## In2SSe2 (Cm)
vdW-DF3-opt1 results
volume: 27.5 Å³ per atom

## MgHf2In3 (P2/m)
DFT-PBEsol results
volume: 20.9 Å³ per atom

## Co5PtNi2 (I4/mmm)
DFT (r2SCAN) results
volume: 11.4 Å³ per atom

## Sn4SSeTe2 (R-3m), pressure: 1.5 GPa
DFT-PBEsol results
volume: 27.1 Å³ per atom